DFT results

Within PET-OMAD-S (machine-learned potential), antimony on the tin site in A15 triniobium tin in Pm-3n, #223 (on 1 of 8 sublattice sites) is found to have a substitution energy E_sub of -0.50 eV. Within vdW-DF-cx, Pb substituting for In (10-fold site) in RhIn5 in I4/mcm (1 in 20) (remark: doubtful: it includes the strain energy of another functional's geometry) is found to have a substitution energy E_sub of 0.48 eV. Lu substituting for Ag in α′-Ag3In in Pm-3m (1 in 24) was studied in PET-OMat-S (machine-learned potential), where its substitution energy E_sub equals -0.68 eV. Platinum on the copper site in stannite-type CZGSe (on 1 of 8 sublattice sites) was studied in r²SCAN+rVV10, where its substitution energy E_sub equals 1.45 eV. Germanium on the antimony site in ordered InAs0.75Sb0.25 in P1, #1 (on 1 of 4 sublattice sites) was studied in r2SCAN, where its substitution energy E_sub equals 0.97 eV. Tantalum on the cadmium site in wurtz-stannite CdCu2SiSe4 (on 1 of 4 sublattice sites) was studied in r²SCAN+D3(BJ)-ATM (remark: doubtful: it includes the strain energy of another functional's geometry), where its substitution energy E_sub equals 2.90 eV. Within r²SCAN+rVV10+SOC, As substituting for Si (site 4 of 4) in CoPd3Si4 in Pm (1 in 16) (remark: doubtful: it includes the strain energy of another functional's geometry) is found to have a substitution energy E_sub of 0.62 eV. Within r²SCAN+D3(BJ)-ATM, selenium on the antimony site (next to 1 Al and 3 In) in ordered In0.5Al0.5As0.5Sb0.5 in Pm, #6 (on 1 of 6 sublattice sites) (remark: doubtful) is found to have a substitution energy E_sub of -0.36 eV. Copper on the rhodium site in ZnRhScMg in F-43m, #216 (on 1 of 8 sublattice sites) was studied in MACE-MPA-0 (machine-learned potential), where its substitution energy E_sub equals 0.92 eV. Within MACE-MPA-0 (machine-learned potential), Zr substituting for Pd (site 2 of 3) in PdSe in P42/m (1 in 16) is found to have a substitution energy E_sub of -1.65 eV. Within PBEsol, zirconium on the titanium site (8-fold site) in Ru3WTi4 in P4/mmm, #123 (on 1 of 16 sublattice sites) is found to have a substitution energy E_sub of 0.53 eV. Zinc on the gold site (site 2 of 4) in Au9PdPt2 in P4/mmm, #123 (on 1 of 18 sublattice sites) was studied in r²SCAN+D3(BJ)+SOC (remark: doubtful: it includes the strain energy of another functional's geometry), where its substitution energy E_sub equals -1.08 eV. Se substituting for Te (6-fold site) in K2Te3 in Pnma (1 in 24) was studied in r²SCAN+D3(BJ), where its substitution energy E_sub equals 0.04 eV. Within BLYP, silicon on the gallium site (site 1 of 3) in Ga4PtIr3Sr2 in P-4m2, #115 (on 1 of 16 sublattice sites) (remark: doubtful: it includes the strain energy of another functional's geometry) is found to have a substitution energy E_sub of -0.19 eV. Within r²SCAN+D3(BJ), Ge substituting for Se in tetradymite-type Sb2SeTe2 in R-3m (1 in 7) is found to have a substitution energy E_sub of 1.89 eV. Potassium on the strontium site in Al9Y2Sr in R-3m, #166 (on 1 of 4 sublattice sites) was studied in HSE06, where its substitution energy E_sub equals 1.44 eV. Re substituting for Zn in LiNbO3-type ZnTiO3 in R3c (1 in 8) was studied in N12 (remark: doubtful: it includes the strain energy of another functional's geometry), where its substitution energy E_sub equals 2.98 eV. Within PBEsol, palladium on the iridium site (next to 12 Ir) in CoIr3 in P-6m2, #187 (on 1 of 27 sublattice sites) is found to have a substitution energy E_sub of 0.30 eV. Germanium on the aluminum site (site 2 of 3) in Al6Fe in Cmcm, #63 (on 1 of 24 sublattice sites) was studied in BEEF-vdW (remark: doubtful: it includes the strain energy of another functional's geometry), where its substitution energy E_sub equals 0.70 eV. Pb substituting for In (site 2 of 2) in Sc12ZnIn3 in P4/mmm (1 in 6) was studied in SCAN+rVV10 (remark: doubtful: it includes the strain energy of another functional's geometry), where its substitution energy E_sub equals -0.11 eV. Within r²SCAN+D3(BJ), Zn substituting for Ga (next to 4 Sb) in Ga7P2As2Sb3 in P1 (1 in 14) is found to have a substitution energy E_sub of 0.45 eV. Te substituting for Br (site 2 of 2) in Tl2InBiBr6 in R3 (1 in 18) was studied in r²SCAN+SOC, where its substitution energy E_sub equals 1.47 eV. Hafnium on the titanium site (site 1 of 7) in WTi7C6N2 in Pm, #6 (on 1 of 14 sublattice sites) was studied in HSE06, where its substitution energy E_sub equals 0.47 eV. Hafnium on the titanium site (site 2 of 2) in TiSiC2 in R3m, #160 (on 1 of 8 sublattice sites) was studied in revTPSS (remark: doubtful: it includes the strain energy of another functional's geometry), where its substitution energy E_sub equals 0.02 eV.